* FeRh4Pt5 (Pmmm): r²SCAN Fermi-level DOS projected onto Fe 3d orbitals (per eV per Fe atom) 0.77, Fermi-level DOS projected onto Rh 4d orbitals (per eV per Rh atom) 1.88, Fermi-level DOS projected onto Pt 5d orbitals (per eV per Pt atom) 0.99
* Y4SeS3 (Pm-3m): r²SCAN Fermi-level DOS projected onto Y 4d orbitals (per eV per Y atom) 0.75, Fermi-level DOS projected onto Se 4p orbitals (per eV per Se atom) 0.074, Fermi-level DOS projected onto S 3p orbitals (per eV per S atom) 0.078
* C26H18Mn4N20O10 (P-1): r2SCAN+rVV10 Fermi-level DOS projected onto Mn 3d orbitals (per eV per Mn atom) 0.72, Fermi-level DOS projected onto C 2p orbitals (per eV per C atom) 0.12, Fermi-level DOS projected onto O 2p orbitals (per eV per O atom) 0.082, Fermi-level DOS projected onto N 2p orbitals (per eV per N atom) 0.12, Fermi-level DOS projected onto H 1s orbitals (per eV per H atom) 0.00
* CePtZn (Pnma): r²SCAN Fermi-level DOS projected onto Ce 5d orbitals (per eV per Ce atom) 0.96, Fermi-level DOS projected onto Ce 4f orbitals (per eV per Ce atom) 2.56, Fermi-level DOS projected onto Pt 5d orbitals (per eV per Pt atom) 0.14, Fermi-level DOS projected onto Zn 3d orbitals (per eV per Zn atom) 0.010
* Au2AsP2 (C2/m): r²SCAN Fermi-level DOS projected onto Au 5d orbitals (per eV per Au atom) 0.007, Fermi-level DOS projected onto As 4s orbitals (per eV per As atom) 0.00, Fermi-level DOS projected onto As 4p orbitals (per eV per As atom) 0.001, Fermi-level DOS projected onto P 3p orbitals (per eV per P atom) 0.009
* Ir2PdAl3 (P4/mmm): r²SCAN Fermi-level DOS projected onto Ir 5d orbitals (per eV per Ir atom) 0.14, Fermi-level DOS projected onto Pd 4d orbitals (per eV per Pd atom) 0.16, Fermi-level DOS projected onto Al 3p orbitals (per eV per Al atom) 0.13
* Pd3Pt4Sn (Pmma): r²SCAN Fermi-level DOS projected onto Pd 4d orbitals (per eV per Pd atom) 0.87, Fermi-level DOS projected onto Pt 5d orbitals (per eV per Pt atom) 0.93, Fermi-level DOS projected onto Sn 5s orbitals (per eV per Sn atom) 0.11, Fermi-level DOS projected onto Sn 5p orbitals (per eV per Sn atom) 0.20
* NiIrGa (C2/m): r²SCAN Fermi-level DOS projected onto Ni 3d orbitals (per eV per Ni atom) 0.62, Fermi-level DOS projected onto Ir 5d orbitals (per eV per Ir atom) 0.50, Fermi-level DOS projected onto Ga 4s orbitals (per eV per Ga atom) 0.021, Fermi-level DOS projected onto Ga 4p orbitals (per eV per Ga atom) 0.12
* ZrNb2AlB8 (P6/mmm): r²SCAN Fermi-level DOS projected onto Zr 4d orbitals (per eV per Zr atom) 0.39, Fermi-level DOS projected onto Nb 4d orbitals (per eV per Nb atom) 0.70, Fermi-level DOS projected onto Al 3p orbitals (per eV per Al atom) 0.024, Fermi-level DOS projected onto B 2p orbitals (per eV per B atom) 0.084
* YCoB (P4/nmm): r2SCAN+rVV10 Fermi-level DOS projected onto Y 4d orbitals (per eV per Y atom) 0.69, Fermi-level DOS projected onto Co 3d orbitals (per eV per Co atom) 0.36, Fermi-level DOS projected onto B 2p orbitals (per eV per B atom) 0.15
* Ba2GaBi4 (I4/mmm): r2SCAN+rVV10 Fermi-level DOS projected onto Ba 5d orbitals (per eV per Ba atom) 0.25, Fermi-level DOS projected onto Ga 4s orbitals (per eV per Ga atom) 0.022, Fermi-level DOS projected onto Ga 4p orbitals (per eV per Ga atom) 0.26, Fermi-level DOS projected onto Bi 6s orbitals (per eV per Bi atom) 0.036, Fermi-level DOS projected onto Bi 6p orbitals (per eV per Bi atom) 0.50
* Mg3Pd3Al (R-3m): r²SCAN Fermi-level DOS projected onto Pd 4d orbitals (per eV per Pd atom) 0.20, Fermi-level DOS projected onto Al 3p orbitals (per eV per Al atom) 0.60
* La3Zn2As6 (C2/m): r²SCAN Fermi-level DOS projected onto La 5d orbitals (per eV per La atom) 0.069, Fermi-level DOS projected onto La 4f orbitals (per eV per La atom) 0.030, Fermi-level DOS projected onto Zn 3d orbitals (per eV per Zn atom) 0.001, Fermi-level DOS projected onto As 4s orbitals (per eV per As atom) 0.011, Fermi-level DOS projected onto As 4p orbitals (per eV per As atom) 0.12
* LiCaHg (Cmcm): r²SCAN Fermi-level DOS projected onto Ca 3d orbitals (per eV per Ca atom) 0.65, Fermi-level DOS projected onto Hg 5d orbitals (per eV per Hg atom) 0.007
* Ti6Ni5Pt (P-1): r²SCAN Fermi-level DOS projected onto Ti 3d orbitals (per eV per Ti atom) 0.87, Fermi-level DOS projected onto Ni 3d orbitals (per eV per Ni atom) 0.47, Fermi-level DOS projected onto Pt 5d orbitals (per eV per Pt atom) 0.20
* Sc4Ni3 (C2/m): r²SCAN Fermi-level DOS projected onto Sc 3d orbitals (per eV per Sc atom) 0.67, Fermi-level DOS projected onto Ni 3d orbitals (per eV per Ni atom) 0.20